- hydroxylated α-Al2O3(0001), with 15.3 bridging OH per nm², ordered monolayer of the aminosilane C15H36N2Si (O-H* + R-SiMe2(NMe2) → O-SiMe2R* + HNMe2, R = 11-aminoundecyl), 2.04 molecules per nm², 2 per cell: r2SCAN+rVV10 on rev-vdW-DF2 geometries (remark: not checked against measurements) reaction energy per molecule (from the uncoated surface and the gas, negative if favourable) -1.17 eV
- unmodified ruthenium (10-10), ordered monolayer of the amine C4H11N (R-NH2 → RNH2*, R = butyl), 3.49 molecules per nm², 2 per cell: optB88-vdW on rev-vdW-DF2 geometries (remark: not checked against measurements) reaction energy per molecule (from the uncoated surface and the gas, negative if favourable) -1.69 eV
- adsorbate-free MgO(100), ordered monolayer of C6H6O (R-OH → RO* + H*, R = phenyl, H* on a surface anion), 3.79 molecules per nm², 2 per cell: BEEF-vdW on rev-vdW-DF2 geometries (remark: not checked against measurements; protons moved, so the layer isn't quite the equation's product) reaction energy per molecule (from the uncoated surface and the gas, negative if favourable) -0.81 eV
- bare tetragonal SrTiO3(001), TiO2-ended, ordered monolayer of the amine C8H19N (R-NH2 → RNH2*, R = octyl), 3.3 molecules per nm², 1 per cell: r2SCAN+rVV10 on rev-vdW-DF2 geometries (remark: not checked against measurements) reaction energy per molecule (from the uncoated surface and the gas, negative if favourable) -1.86 eV
- unmodified cobalt (0001), ordered monolayer of the carboxylic acid C8H8O2 (R-COOH → RCOO* + ½ H2, R = benzyl), 3.17 molecules per nm², 1 per cell: optB88-vdW on rev-vdW-DF2 geometries (remark: not checked against measurements) reaction energy per molecule (from the uncoated surface and the gas, negative if favourable) -1.69 eV
- bare β-Ga2O3(010), ordered monolayer of the carboxylic acid C11H5F17O2 (R-COOH → RCOO* + H*, R = 1H,1H,2H,2H-perfluorodecyl, H* on a surface anion), 1.46 molecules per nm², 1 per cell: optB88-vdW on rev-vdW-DF2 geometries (remark: not checked against measurements; the uncoated surface has a lower, rebuilt form) reaction energy per molecule (from the uncoated surface and the gas, negative if favourable) -4.42 eV
- bare Ir(111), ordered monolayer of the thiol C11H24OS (R-SH → RS* + ½ H2, R = 11-hydroxyundecyl), 5.24 molecules per nm², 1 per cell: BEEF-vdW on rev-vdW-DF2 geometries (remark: not checked against measurements; a thicker slab probably binds a little more strongly) reaction energy per molecule (from the uncoated surface and the gas, negative if favourable) -1.82 eV
- adsorbate-free RuAl(110), ordered monolayer of the thiol C12H23F3S (R-SH → RS* + ½ H2, R = 12,12,12-trifluorododecyl), 3.19 molecules per nm², 2 per cell: BEEF-vdW on rev-vdW-DF2 geometries (remark: not checked against measurements; r2SCAN+rVV10's magnetism here may be an artefact) reaction energy per molecule (from the uncoated surface and the gas, negative if favourable) -2.52 eV, work function of the uncoated surface 4.91 eV